DFT results

- Rh(CH₂CHCH₂)₂(CH₂CHCH)* → Rh(CH₂CHCH₂)₂* + CH₂CHCH* on Rh(211): rev-vdW-DF2 (remark: the saddle is mainly another motion than the bond's breaking) Rh–C distance in the transition state, breaking bond 2.80 angstrom, ν_imag of the transition state (magnitude, slab frozen) 130 cm-1, Bader charge on the adsorbate in the transition state (net) -0.50 e, ZPE difference between transition state and initial state -0.03 eV